Computed values

We ran HSE on PtLaAs [#109] and found that its computed band gap Eg is 0.00 eV.